| crystal | space group | theory | colour CIELAB (L*) | colour CIELAB (a*) | colour CIELAB (b*) | colour CIELAB (C*) |
|---|---|---|---|---|---|---|
| La2Ga5Al | Amm2 | r²SCAN | 84 | 2 | 4 | 5 |
| BaAgS5 | C2/c, #15 | r²SCAN+rVV10 | 49 | -1 | -5 | 6 |
| Mg3ZrPt4 | Pmma, #51 | r²SCAN | 81 | -1 | 2 | 2 |
| Ca2Cu3AgAs4 | P-4m2, #115 | r²SCAN | 68 | -4 | -1 | 4 |
| Bi2Cu2InO4Te2 | I4/mmm, #139 | r²SCAN+rVV10 | 57 | -1 | -9 | 9 |
| AgGa5Al2 | P1 | r²SCAN | 92 | 0.00 | -1 | 1 |
| Ag6Zn4Al | Cmcm | r²SCAN | 91 | 1 | 5 | 5 |
| Ca2YPd3 | Cmmm | r²SCAN | 83 | 1 | 19 | 19 |
| ScRhSn | P63/mmc, #194 | r²SCAN | 75 | 1 | 2 | 2 |
| LuBe13 | Fm-3c, #226 | r²SCAN | 75 | -1 | 4 | 4 |
| SrCa4Al5Sn | P-6m2 | r²SCAN | 80 | -1 | 1 | 1 |
| La2CuZn3Ge4 | P-4m2, #115 | r²SCAN | 80 | 1 | -1 | 2 |
| La2IrGa8 | P4/mmm, #123 | r²SCAN | 84 | -1 | 1 | 1 |
| Y2Pd3AgSn4 | P-4m2, #115 | r²SCAN | 75 | 2 | 4 | 4 |
| Mg5Ag2 | Ibam, #72 | r²SCAN | 93 | -1 | 1 | 1 |
| Y4Ge2N | I4/mmm, #139 | r²SCAN | 72 | -5 | 10 | 11 |
| LaRhPdSnAs | P4/nmm | r²SCAN | 72 | 0.00 | 6 | 6 |
| Ir2Al5 | P63/mmc, #194 | r²SCAN | 74 | -2 | 7 | 7 |
| Sc4HfIn5 | P4/mmm, #123 | r²SCAN | 74 | 0.00 | -1 | 1 |
| LaMgZnGe2 | I-4m2 | r²SCAN | 79 | 0.00 | 5 | 5 |
| VFe5Al2 | I4/mmm, #139 | r²SCAN | 79 | -1 | -2 | 2 |
| Sr2Pt4SnSi3 | P-4m2 | r²SCAN | 82 | -1 | 7 | 7 |
| YbNi4P2 | P42/mnm, #136 | r²SCAN | 77 | 0.00 | 6 | 6 |
| V3Ru | Cmcm, #63 | r²SCAN | 83 | 2 | 3 | 3 |